First-principles data

1. monoclinic ordered In2Te0.5S0.5 [Cm, #8], 1 + 1 superlattice: DFT (PBEsol) mean Te–neighbor distance (6 nearest neighbors) 3.046 angstrom, mean S–neighbor distance (6 nearest neighbors) 2.937 angstrom
2. monoclinic In4HgSeTeS [P2/m, #10], 3 + 3 superlattice: r2SCAN meta-GGA mean Te–neighbor distance (6 nearest neighbors) 3.109 angstrom, mean S–neighbor distance (6 nearest neighbors) 2.898 angstrom